At the r²SCAN with HSE06 band edges level, Pd2B on a 6H-SiC(000-1) substrate (remark: this method failed its lab check) shows an electron injection barrier of 0.86 eV and a hole injection barrier of 2.05 eV.

At the r²SCAN+rVV10 with HSE06 band edges level, the interface between CuAu(101) and SnO2-terminated BaSnO3(001) shows an electron injection barrier of 0.31 eV.

At the r²SCAN+rVV10 with HSE06 band edges level, V2C(010)/CuGaSe2(101) (remark: this method failed a lab check: a barrier's change between two metals on one substrate) shows an electron injection barrier of 0.37 eV and a hole injection barrier of 0.99 eV.

At the HSE06 level, O as an interstitial at the interface of NiGe(212) on Ge(001) (1.55×10¹⁴ per cm²) (remark: another sort of site lies lower; an idealized interface; the same calculation in r2SCAN failed its lab check) shows an electron injection barrier at the contact of 0.59 eV and a p-type Schottky barrier height of 0.15 eV.

According to r²SCAN with hybrid band edges, a-Y0.8Si0.2O1.6/4H-SiC (remark: a learned potential made the glass; this method failed a lab check: barrier for electrons) has a conduction-edge offset (Y0.8Si0.2O1.6 minus 4H-SiC) of 0.514 eV.

According to r²SCAN+rVV10 with HSE06 band edges, Mo(110) on ZrO2(111) (baddeleyite structure) has an electron injection barrier of 1.14 eV.

At the r²SCAN+rVV10 with HSE06 band edges level, NiTe2(0001)/Mg4Ta2O9(0001) (remark: this method failed a lab check: a barrier's change between two metals on one substrate) shows an electron injection barrier of 3.98 eV and a hole injection barrier of 1.91 eV.

According to r²SCAN+rVV10 with HSE06 band edges, the interface between Cu(111) and Ta2O5(100) has an electron injection barrier of 0.59 eV.

According to r²SCAN with HSE06 band edges, V2AlC on a Ge(111) substrate (remark: this method failed its lab check) has an electron injection barrier of 0.71 eV and a hole injection barrier of -0.05 eV.

According to r²SCAN+rVV10 with HSE06 band edges, tetragonal YSi2(101)/Bi2Ti4O11(100) (remark: this method failed a lab check: a barrier's change between two metals on one substrate) has an electron injection barrier of 0.40 eV and a hole injection barrier of 3.16 eV.

At the r²SCAN+rVV10 with HSE06 band edges level, the interface between Sn(100) and 4H-structured SiC(10−10) shows an electron injection barrier of 1.60 eV.

According to r²SCAN with HSE06 band edges, TaAl3 on a Si(001) substrate (remark: this method failed its lab check) has an electron injection barrier of 0.35 eV and a hole injection barrier of 0.77 eV.

At the r²SCAN with HSE06 band edges level, La on a ZnTe(001) substrate (remark: this method failed a lab check: a barrier's change between two contacts on one III–V crystal; this method failed a lab check: a barrier's change between two nitrides or other such compounds on Si or Ge) shows an electron injection barrier of 0.25 eV and a hole injection barrier of 1.71 eV.

According to r²SCAN+rVV10 with HSE06 band edges, FeAl3Si2(001)/BaO(100) (remark: this method failed a lab check: a barrier's change between two metals on one substrate) has an electron injection barrier of 0.83 eV and a hole injection barrier of 2.40 eV.

According to r²SCAN with HSE06 band edges, VNi2Ga on c-BN(001) (remark: this method failed its lab check) has an electron injection barrier of 3.28 eV and a hole injection barrier of 2.50 eV.

According to r²SCAN with hybrid band edges, amorphous Hf2La2O7 on Si (remark: a learned potential made the glass; this method failed its lab check) has a conduction-edge offset (Hf2La2O7 minus Si) of 1.692 eV and a valence-edge offset (barrier for holes from Si into Hf2La2O7) of 2.958 eV. As measured, the interface of Si with La2Hf2O7 has a conduction band offset of 2.1 eV (La2Hf2O7's edge is the higher, film, internal photoemission) and a valence band offset of 2.4 eV (in size, film, internal photoemission).